Li<sub>2</sub>FeF<sub>4</sub> (P4/mmm) / r²SCAN+U / maximum atomic magnetic moment μ<sub>max</sub> 3.47 μB / magnetization 0.00 T / energy advantage of parallel spin alignment over the best alternative arrangement -37 meV per magnetic atom
PtVO<sub>2</sub> (C2/m) / r²SCAN+U (remark: the magnetic order is undecided) / maximum atomic magnetic moment μ<sub>max</sub> 1.02 μB / magnetization 0.31 T / magnitude of the spin polarization at the Fermi level 59 % / energy advantage of parallel spin alignment over the best alternative arrangement 1 meV per magnetic atom
Cd3InCr8AsSe3S12 (P1) / r2SCAN / maximum atomic magnetic moment μ<sub>max</sub> 2.85 μB / magnetization 0.50 T / energy advantage of parallel spin alignment over the best alternative arrangement 9 meV per magnetic atom
BaHf5Sn3 (P4/mmm) / r2SCAN (remark: the magnetic order is undecided) / maximum atomic magnetic moment μ<sub>max</sub> 0.11 μB / magnetization 0.05 T / magnitude of the spin polarization at the Fermi level 12 % / energy advantage of parallel spin alignment over the best alternative arrangement 1 meV per magnetic atom
Tm<sub>2</sub>Cr<sub>2</sub>O<sub>7</sub> (P2<sub>1</sub>) / r²SCAN+U (remark: 4f moments left out; the magnetic order is undecided) / maximum atomic magnetic moment μ<sub>max</sub> 1.62 μB / magnetization 0.33 T / energy advantage of parallel spin alignment over the best alternative arrangement 0.0 meV per magnetic atom
CaCr<sub>6</sub>Sn (P2<sub>1</sub>/m) / r2SCAN / maximum atomic magnetic moment μ<sub>max</sub> 3.07 μB / magnetization 0.00 T / magnitude of the spin polarization at the Fermi level 0.00 %
Ni<sub>2</sub>NbSi (R-3m) / r2SCAN / maximum atomic magnetic moment μ<sub>max</sub> 0.45 μB / magnetization 0.30 T / magnitude of the spin polarization at the Fermi level 26 % / energy advantage of parallel spin alignment over the best alternative arrangement 7 meV per magnetic atom
Sr2Zn4Mn2As2Te5 (I-4m2) / r²SCAN+rVV10 / maximum atomic magnetic moment μ<sub>max</sub> 3.93 μB / magnetization 0.00 T / energy advantage of parallel spin alignment over the best alternative arrangement -449 meV per magnetic atom
LiMn<sub>7</sub>Se<sub>8</sub> (Fm-3m) / r2SCAN (remark: the magnetic order is undecided) / maximum atomic magnetic moment μ<sub>max</sub> 4.35 μB / magnetization 0.00 T / magnitude of the spin polarization at the Fermi level 0.00 % / energy advantage of parallel spin alignment over the best alternative arrangement -31 meV per magnetic atom
Cu<sub>2</sub>RuWO<sub>6</sub> (P2/c) / r2SCAN (remark: the magnetic order is undecided) / maximum atomic magnetic moment μ<sub>max</sub> 1.17 μB / magnetization 0.18 T / magnitude of the spin polarization at the Fermi level 99 % / energy advantage of parallel spin alignment over the best alternative arrangement 0.0 meV per magnetic atom
MgCrC<sub>2</sub>O<sub>6</sub> (P-1) / r²SCAN+U+rVV10 / maximum atomic magnetic moment μ<sub>max</sub> 2.41 μB / magnetization 0.00 T / energy advantage of parallel spin alignment over the best alternative arrangement -1.2 meV per magnetic atom
NbMn4Rh3 (P-6m2) / r2SCAN / maximum atomic magnetic moment μ<sub>max</sub> 3.85 μB / magnetization 0.69 T / magnitude of the spin polarization at the Fermi level 27 % / energy advantage of parallel spin alignment over the best alternative arrangement -176 meV per magnetic atom
Co<sub>4</sub>B<sub>2</sub>H (I-42m) / r2SCAN (remark: the magnetic order is undecided) / maximum atomic magnetic moment μ<sub>max</sub> 1.26 μB / magnetization 0.00 T / magnitude of the spin polarization at the Fermi level 0.00 % / energy advantage of parallel spin alignment over the best alternative arrangement -2 meV per magnetic atom
FePtInO<sub>5</sub> (Cm) / r²SCAN+U / maximum atomic magnetic moment μ<sub>max</sub> 3.99 μB / energy advantage of parallel spin alignment over the best alternative arrangement -98 meV per magnetic atom
BaCu4N2 (P-1) / r2SCAN / maximum atomic magnetic moment μ<sub>max</sub> 0.22 μB / magnetization 0.00 T / magnitude of the spin polarization at the Fermi level 0.00 % / energy advantage of parallel spin alignment over the best alternative arrangement -32 meV per magnetic atom
TcSiO<sub>4</sub> (Cmmm) / r2SCAN / maximum atomic magnetic moment μ<sub>max</sub> 1.22 μB / magnetization 0.00 T / energy advantage of parallel spin alignment over the best alternative arrangement -163 meV per magnetic atom
FeAuF6 (R32) / r²SCAN+rVV10 / maximum atomic magnetic moment μ<sub>max</sub> 3.99 μB / magnetization 0.00 T / energy advantage of parallel spin alignment over the best alternative arrangement -93 meV per magnetic atom
Sr<sub>3</sub>CoNbN<sub>4</sub> (P2<sub>1</sub>2<sub>1</sub>2<sub>1</sub>) / r2SCAN (remark: the magnetic order is undecided) / maximum atomic magnetic moment μ<sub>max</sub> 1.60 μB / magnetization 0.15 T / energy advantage of parallel spin alignment over the best alternative arrangement 0.0 meV per magnetic atom
Ta<sub>4</sub>Mn<sub>5</sub>CoAl<sub>2</sub> (C2/m) / r2SCAN / maximum atomic magnetic moment μ<sub>max</sub> 2.62 μB / magnetization 0.21 T / magnitude of the spin polarization at the Fermi level 3 % / energy advantage of parallel spin alignment over the best alternative arrangement -86 meV per magnetic atom
TiIn2Sn (Pbam) / r2SCAN / maximum atomic magnetic moment μ<sub>max</sub> 0.77 μB / energy advantage of parallel spin alignment over the best alternative arrangement -10 meV per magnetic atom
MnGeBO5 (Cmme) / r²SCAN+U / maximum atomic magnetic moment μ<sub>max</sub> 3.42 μB / magnetization 0.00 T / energy advantage of parallel spin alignment over the best alternative arrangement -33 meV per magnetic atom
γ-Fe<sub>2</sub>WO<sub>6</sub> / r²SCAN+U / maximum atomic magnetic moment μ<sub>max</sub> 3.80 μB / magnetization 0.00 T / energy advantage of parallel spin alignment over the best alternative arrangement -223.3 meV per magnetic atom
Li<sub>2</sub>Cu<sub>2</sub>O<sub>3</sub> (P2/m) / r2SCAN / maximum atomic magnetic moment μ<sub>max</sub> 0.52 μB / magnetization 0.00 T
CaFeCuAs<sub>2</sub> (P3m1) / r2SCAN / maximum atomic magnetic moment μ<sub>max</sub> 3.17 μB / magnetization 0.00 T / magnitude of the spin polarization at the Fermi level 0.00 % / energy advantage of parallel spin alignment over the best alternative arrangement -280 meV per magnetic atom